Task: estimate the HSE06 on r2SCAN geometries result for an In atom (bonded to 6 O at 2.06 to 2.30 Å) (the higher in coupling of 2 such) in amorphous ternary oxide containing indium and gallium in a mole ratio of 2 to 1 (melt-quench model no. 7, without defects) (remark: such values missed their lab check, which had only other elements; a learned potential made the glass).
Answer: ¹¹⁵In quadrupolar coupling constant C_Q -190 MHz